Simulation summary

crystal  space group  case  method  ionization potential [eV]
NbCrO4  P-42_1m  (110) surface  r2SCAN+U  6.82